First-principles data

Task: estimate the DFT-r2SCAN result for InZnLa$_{2}$ (P4/mmm, #123).
Answer: quadrupole coupling size (Zn) 5.92 MHz, highest NQR line (Zn) 1.78 MHz, field gradient Vzz (In) -6.15 ×10²¹ V/m², field gradient's asymmetry (In) 0.00, quadrupole coupling size (In) 115 MHz and highest NQR line (In) 19.1 MHz